Simulation summary

Within PBE+D3(BJ), In9Ga3Se6TeS5 (space group P31m) (-1% biaxial strain in the (0001) plane) is found to have a volume of 27.2 Å³ per atom. ThGd (space group Pm-3m) was studied in LDA+SOC (remark: not the ground state), where its calculated band gap equals 0.00 eV. Within PET-OMat-S (machine-learned potential), AlTa2IrCo8 (space group Cm) is found to have a shear modulus (Hill average) of 98.00 GPa and a Young's modulus (Hill average) of 249.9 GPa. Within DFT (LDA), TaTi3O8 (space group C222) is found to have a net magnetic moment of 0.02 μB per atom. MgSe2O5 (space group C2/c) was studied in PBE+D3(BJ), where its hole mass (harmonic mean over directions) equals 1.946 m_e. Within hybrid DFT (HSE06), La4TeS3O4 (space group Cm) (+1% biaxial strain in the (100) plane) is found to have a calculated smallest direct gap of 2.740 eV. Within DFT (LDA), a sheet of HfS2 is found to have a calculated band gap of 1.00 eV. ordered Bi2Se0.5Te2.5 (space group Cm) (at 4 GPa) was studied in r²SCAN+D3(BJ), where its density of states within about 0.2 eV of the Fermi level equals 0.037 states/eV per atom. Within DFT-PBE, ZrSi2O6 (space group C222) (+1.5% biaxial strain in the (001) plane) is found to have a mean electron effective mass of 0.66 electron masses. ordered Sn0.5Ge0.5O (space group P4/nmm) (-1.5% biaxial strain in the (001) plane) was studied in r²SCAN+rVV10, where its volume equals 15.0 Å³ per atom. Fe6ZnSi (space group P2/m) was studied in MACE-MPA-0 (machine-learned potential), where its volume equals 11.9 Å³ per atom. SiNi6Al (space group P4/mmm) was studied in MACE-MPA-0 (machine-learned potential), where its formation energy equals -0.44 eV per atom. K4HI3 (space group P4/mmm) was studied in SevenNet-0 (machine-learned potential), where its lowest optical phonon at the zone centre (negative if imaginary) equals -215.6 cm⁻¹. zinc-blende FeN (space group F-43m) (+1.5% biaxial strain in the (001) plane, other dimensions held) was studied in DFT (r2SCAN), where its lowest optical phonon at the zone centre (negative if imaginary) equals 627.0 cm⁻¹. TaZn2 (space group Fd-3m) (+0.5% uniaxial strain along [111]) was studied in DFT-PBEsol, where its volume equals 14.4 Å³ per atom. FePdNi6 (space group P4/mmm) was studied in DFT-PBEsol, where its formation energy equals -0.02 eV per atom.